Simulation summary

formula & space group & theory & formation energy [eV per atom] \\
\hline
C2 Co2 La1 Y1 & Cm & r2SCAN & 0.0 \\